Calculated properties

At the N12 level, Ti2GaN (P63/mmc, no. 194) shows a density of states within about 0.4 eV of the Fermi level of 0.461 states/eV per atom.
According to r2SCAN, Mo3RuIrPt (Amm2, no. 38) has a density of states within about 0.4 eV of the Fermi level of 0.792 states/eV per atom.
According to r2SCAN+D4, La4AgAl (P4/mmm, no. 123) has a density of states within about 0.4 eV of the Fermi level of 1.141 states/eV per atom.
According to r2SCAN, Al substituting for Ge (site 1 of 2) in Y8Ge5Sn (I-4) (20% Al) has a density of states within about 0.4 eV of the Fermi level of 0.460 states/eV per atom.
According to optB88-vdW, Ru substituting for V in A15 V3Si (Pm-3n) (1 in 24) has a density of states within about 0.4 eV of the Fermi level of 1.168 states/eV per atom.
According to r2SCAN, Pd substituting for Cu (site 3 of 3) in ScHf2Cu9 (C2/m) (1 in 27) has a density of states within about 0.4 eV of the Fermi level of 0.742 states/eV per atom.
According to PBEsol, neutral antisite Pt on the Zn sublattice (Pt_Zn) in WPt6Zn (P4/mmm, no. 123) (simulation box of 32 atoms) has a density of states within about 0.4 eV of the Fermi level of 0.677 states/eV per atom.
At the r2SCAN+SOC level, an I-for-S substitution (I_S) in famatinite (Cu3SbS4) (1 of 16 replaced) shows a density of states within about 0.4 eV of the Fermi level of 0.299 states/eV per atom.
At the TASK level, Sb substituting for Ni in V3Ni (Pm-3n) (25% Sb) shows a density of states within about 0.4 eV of the Fermi level of 1.295 states/eV per atom.
At the r2SCAN level, anti-Th3P4-type Gd4Sb3 shows a density of states within about 0.4 eV of the Fermi level of 0.398 states/eV per atom, a spin polarisation near the Fermi level of 58.88 % and a largest spin moment on one atom of 7.481 μB.
According to LDA, BaPdPb3 (Fmm2, no. 42) has a density of states within about 0.4 eV of the Fermi level of 0.395 states/eV per atom.
According to PBEsol, a Mg-for-In substitution (Mg_In) in L12 Pt3In (Pm-3m, no. 221) (1 of 8 replaced) has a density of states within about 0.4 eV of the Fermi level of 0.704 states/eV per atom.
According to PBEsol, a neutral Zr vacancy in Sc3ZrSn2 (P-4m2) (24-atom cell) has a density of states within about 0.4 eV of the Fermi level of 1.028 states/eV per atom.
According to SCAN, V2B3 (Cmcm, no. 63) has a density of states within about 0.4 eV of the Fermi level of 0.378 states/eV per atom.
According to HSE06, Sc2AsSb (P4/mmm) has a density of states within about 0.4 eV of the Fermi level of 0.105 states/eV per atom.
At the HSE06 level, Sr2RuPt3Ge4 (P-4m2, no. 115) shows a density of states within about 0.4 eV of the Fermi level of 0.322 states/eV per atom.
At the HISS level, a Cu-for-Cr substitution (Cu_Cr) in C15 NbCr2 (1 of 16 replaced) (remark: doubtful: the average over energy may be far from the value at the Fermi level itself, and can even change the other way) shows a density of states within about 0.4 eV of the Fermi level of 0.496 states/eV per atom.
According to SG4, a Zn-for-Au substitution (Zn_Au) (14-fold site) in Ca3ScAu4 (P4/mmm, no. 123) (1 of 16 replaced) (remark: doubtful) has a density of states within about 0.4 eV of the Fermi level of 0.609 states/eV per atom.
According to PBEsol, a neutral Sn vacancy in Ti2TaSn (P42/mmc) (32-atom cell) has a density of states within about 0.4 eV of the Fermi level of 1.438 states/eV per atom.
According to PBEsol, Co3Pd (P4/mmm, no. 123) has a density of states within about 0.4 eV of the Fermi level of 1.096 states/eV per atom, a spin polarisation near the Fermi level of -65.51 % and a largest spin moment on one atom of 1.791 μB.
At the LDA level, a S-for-B substitution (S_B) in Mn2FeB2 (P4/mbm, no. 127) (dopant: S, 25%) shows a density of states within about 0.4 eV of the Fermi level of 0.657 states/eV per atom, a spin polarisation near the Fermi level of 9.12 %, a net spin moment of the cell of 14.01 μB and a largest spin moment on one atom of 2.832 μB.
At the PBEsol level, a neutral Ru-on-Ir antisite (site 3 of 3) in RuIr3 (C2/m) (32-atom cell) shows a density of states within about 0.4 eV of the Fermi level of 0.902 states/eV per atom.
At the rev-vdW-DF2 level, a neutral S vacancy (V_S) in Pt3TeSSe4 (P3m1, no. 156) (simulation box of 36 atoms) shows a density of states within about 0.4 eV of the Fermi level of 0.281 states/eV per atom.
According to r2SCAN, Ba3V2O3S4 (P63, no. 173) has a density of states within about 0.4 eV of the Fermi level of 0.177 states/eV per atom, a spin polarisation near the Fermi level of 98.32 % and a largest spin moment on one atom of 1.851 μB.